DFT results

We ran TASK on Sr2MgSe3 (P-3m1) and found that its directional harmonic mean hole mass ⟨1/mh*⟩⁻¹ is 0.543 m0. We ran hybrid DFT (HSE06) on EuAgTeF (P4/nmm, no. 129) (remark: doubtful) and found that its directional harmonic mean hole mass ⟨1/mh*⟩⁻¹ is 0.930 m0. When Li3AgAl4O8 (R-3m, no. 166) is calculated with DFT (PBEsol), the directional harmonic mean hole mass ⟨1/mh*⟩⁻¹ is 1.510 m0. We ran TASK on ordered Ga0.25Al0.75P0.75Sb0.25 (R3m, no. 160) and found that its directional harmonic mean hole mass ⟨1/mh*⟩⁻¹ is 0.302 m0. When Pb2SnMg2Se5 (I4mm, no. 107) is calculated with DFT (r2SCAN), the directional harmonic mean hole mass ⟨1/mh*⟩⁻¹ is 0.227 m0. We ran TASK on nitrogen (Immm, no. 71) (remark: doubtful) and found that its directional harmonic mean hole mass ⟨1/mh*⟩⁻¹ is 6.239 m0. We ran DFT-LDA on KVN2 (Fd-3m, no. 227) (remark: doubtful) and found that its directional harmonic mean hole mass ⟨1/mh*⟩⁻¹ is 0.254 m0. We ran AM05 on Rb2KNbO4 (I-42m, no. 121) and found that its directional harmonic mean hole mass ⟨1/mh*⟩⁻¹ is 3.247 m0. When LiCd2GaSe3S (Cc) is calculated with DFT (r2SCAN), the directional harmonic mean hole mass ⟨1/mh*⟩⁻¹ is 0.455 m0 and the ΔE relative to the Cm ordered structure (67% unlike pairs) is 40.84 meV per atom. We ran rVV10 on Pd3Sb2S8 (P-3m1, no. 164) and found that its directional harmonic mean hole mass ⟨1/mh*⟩⁻¹ is 1.412 m0. When scheelite-type calcium molybdate (I41/a, no. 88) ([110], [001] shear strain component = +2.25%) is calculated with DFT (PBEsol) (remark: doubtful), the directional harmonic mean hole mass ⟨1/mh*⟩⁻¹ is 2.090 m0. We ran DFT-LDA on ordered MgSn0.5Si0.5As2 (I-4, no. 82) (-1% equibiaxial strain in (100)) and found that its directional harmonic mean hole mass ⟨1/mh*⟩⁻¹ is 0.256 m0, its total energy per atom referenced to zero strain is 1.290 meV per atom and its half-trace of the in-plane stress tensor (compression negative) is -0.785 GPa. We ran DFT-LDA on C51H33Cl3O4S4 (P1, no. 1) (at 2 GPa) and found that its directional harmonic mean hole mass ⟨1/mh*⟩⁻¹ is 4.004 m0. We ran AK13 on C20H8O2 (P21/c, no. 14) (remark: doubtful) and found that its directional harmonic mean hole mass ⟨1/mh*⟩⁻¹ is 5.719 m0. We ran DFT (PBEsol) on LiGa2PSe2 (I-4m2) and found that its directional harmonic mean hole mass ⟨1/mh*⟩⁻¹ is 0.381 m0, its G_Hill is 23.04 GPa, its Young's modulus E in the Hill approximation is 59.93 GPa, its elastic stiffness constant C11 is 110.0 GPa and its elastic stiffness constant C12 is 16.39 GPa. We ran EV93 on C6H22Br4N2Sn (P-1) (remark: doubtful) and found that its directional harmonic mean hole mass ⟨1/mh*⟩⁻¹ is 3.231 m0. We ran EV93 on ordered ZnSiSb0.5P0.5As (C2, no. 5) and found that its directional harmonic mean hole mass ⟨1/mh*⟩⁻¹ is 0.198 m0. When GeSb4S7 (P-3m1, no. 164) is calculated with DFT-LDA (remark: doubtful), the directional harmonic mean hole mass ⟨1/mh*⟩⁻¹ is 0.774 m0. We ran r²SCAN+rVV10 on HfZrSnS6 (R-3, no. 148) and found that its directional harmonic mean hole mass ⟨1/mh*⟩⁻¹ is 0.852 m0. When ordered In0.2Al0.8P0.2As0.8 (R3m, no. 160) is calculated with DFT (PBEsol), the directional harmonic mean hole mass ⟨1/mh*⟩⁻¹ is 0.239 m0. We ran DFT (PBEsol) on Cs2AgBiBr6 (Fm-3m) (at 1.5 GPa) and found that its directional harmonic mean hole mass ⟨1/mh*⟩⁻¹ is 0.316 m0. When Tl2HCl (P4/mmm, no. 123) is calculated with DFT (PBEsol) (remark: doubtful: the gap is so narrow that the bands may be inverted), the directional harmonic mean hole mass ⟨1/mh*⟩⁻¹ is 0.286 m0. We ran DFT-LDA on ordered Zr0.75Ti0.25S2 (P-43m, no. 215) (remark: doubtful) and found that its directional harmonic mean hole mass ⟨1/mh*⟩⁻¹ is 0.798 m0. We ran DFT (r2SCAN) on BeHgSiSe4 (I-4) (remark: doubtful) and found that its directional harmonic mean hole mass ⟨1/mh*⟩⁻¹ is 0.917 m0.